Simulation summary

According to BEEF-vdW on rescaled rev-vdW-DF2 geometries, In in place of one Ni atom 0.2 Å below the Al/Ni-terminated NiAl(110) surface (In relaxes off the site) (remark: the same calculation in rev-vdW-DF2 missed its lab check on pure metals) has a substitution energy (In taken from gaseous InH3 minus 3/2 H2, Ni returned to ferromagnetic solid Ni) of -1.63 eV and a segregation energy (from the like site 4.2 Å deep, negative if this site is favored) of -2.94 eV.
At the r2SCAN level, an O atom (bonded to 2 In and 1 Zn; 2.97 Å from the defect) at an O vacancy holding one H (charge +1; as H on metal; the missing O was bonded to 2 In and 2 Zn; nearest metals Zn at 1.8 Å, In at 2.1 Å, In at 2.3 Å, Zn at 2.5 Å and In at 3.1 Å) in amorphous In-Ga-Zn oxide (In:Ga:Zn = 1:1:2) (remark: such values missed their lab check; a learned potential made the glass) shows a quadrupole coupling C_Q of ¹⁷O of 3.61 MHz and a field-gradient asymmetry η of 0.60.
At the LAK on r2SCAN geometries level, an In atom (bonded to 5 O at 2.08 to 2.21 Å) in a-InGaZnO4 (cooling rate 3 K/ps) (defect-free, quenched sample 8) (remark: such values missed their lab check, which had only other elements; a learned potential made the glass) shows a quadrupole coupling C_Q of ¹¹⁵In of 90 MHz.
At the r2SCAN-D4//PBE0-D3(BJ) level, the gas-phase reaction Ge(vinyl)4 → Ge(vinyl)3 + vinyl (remark: not checked against measurements) shows a bond dissociation enthalpy at 298 K of 316.7 kJ/mol.
According to HSE06 + Boltzmann transport with a constant mean free path, P3Sn4 [R-3m] (r2SCAN structure) (remark: the same calculation in r2SCAN missed its lab check; the mean Hall coefficient's sign depends on the scattering that is assumed) has an ordinary weak-field Hall coefficient at 295 K (negative if electron-like) (field along a) of 2.70 ×10⁻¹⁰ m³/C, an ordinary weak-field Hall coefficient at 295 K (negative if electron-like) (field along c) of 3.97 ×10⁻¹⁰ m³/C and an ordinary weak-field Hall coefficient at 295 K (negative if electron-like) (averaged over directions) of 3.12 ×10⁻¹⁰ m³/C.
At the RPBE//r2SCAN+rVV10 level, the reaction Cl(g) → Cl(surface) on Cl-adsorbed Pd(110) (θ = 1.2 Cl/nm², initially adsorbate-free surface) (0.86 nm² cell) (remark: r2SCAN+rVV10 missed its lab check; its electronic state is in doubt; r2SCAN+rVV10's magnetism here may be an artefact) shows a mean reaction energy (from zero up to this coverage) of -2.83 eV.
According to r2SCAN+rVV10//rev-vdW-DF2, the reaction cyclo[C(CHCH3)CHCHCHCH]* + O* → cyclo[C(CHCH2)CHCHCHCH]* + OH* on Rh(111) (remark: the same calculation in rev-vdW-DF2 missed its lab check; the slab's lower magnetic state isn't used) has an activation barrier from the separately adsorbed reactants of 1.35 eV.
According to r2SCAN+rVV10, the reaction HexSH → C6H13S* + H* (by S-H scission; HexSH = hexanethiol) on amorphous Al2O3 with 7.2 OH per nm² (1.11 nm² cell) (remark: one patch of a glass that a learned potential made; the slab has a lower form) has a Bader charge of the reacting Al atom at the transition state of 2.57 e, a Bader charge of the reacting O atom at the transition state of -1.58 e, a Bader charge of the reacting S atom at the transition state of -0.62 e and a Bader charge of the reacting H atom at the transition state of 0.46 e.
According to LAK on r2SCAN geometries, an O atom (bonded to 1 In and 3 Zn; 3.59 Å from the defect) at an O vacancy holding one H (charge -1; as H on metal; the missing O was bonded to 1 In, 1 Ga and 1 Zn; nearest metals Ga at 2.0 Å, In at 2.1 Å, Zn at 2.4 Å, In at 3.2 Å and Zn at 3.5 Å) in amorphous In-Ga-Zn oxide (In:Ga:Zn = 1:1:4) (remark: such values missed their lab check; a learned potential made the glass; it may ionize in a larger cell; metals trap two of the electrons, and in HSE06 such forms are almost never as stable as charge +1) has a quadrupole coupling C_Q of ¹⁷O of -2.23 MHz.
At the RPBE level, a single Ta adatom on the Mo(110) surface (remark: the same calculation in r2SCAN+rVV10 missed its lab check on barriers) shows a hopping diffusion barrier in the easiest direction of 0.512 eV.
At the r2SCAN level, an O atom (bonded to 3 Ga; 2.88 Å from the defect) at an O vacancy (charge 0; the missing O was bonded to 1 In and 2 Ga; nearest metals In at 1.5 Å, Ga at 1.8 Å, Ga at 2.5 Å, Ga at 3.4 Å and Ga at 3.7 Å) in a-InGaO (In:Ga = 1:5) (remark: not checked against measurements; a learned potential made the glass; with the core hole its sign may differ) shows an initial-state O 1s binding-energy shift (relative to its element's mean in the defect-free film) of 0.24 eV and an initial-state O 1s binding-energy shift (relative to the same atom without the defect) of -0.17 eV.
According to ωB97M-V//ωB97X-D3(BJ), the gas-phase dissociation SiPh⁺ → Si⁺ + Ph (remark: not checked against measurements) has a dissociation energy at 0 K of 5.11 eV.